Compound & Space group & Case & Theory & Density of states N(E) averaged over approximately E$_F$ ± 0.2 eV [states/eV per atom] \\
\hline
MnP-type NiSi & Pnma & (001) surface, 11.0 Å film & r2SCAN & 0.367 \\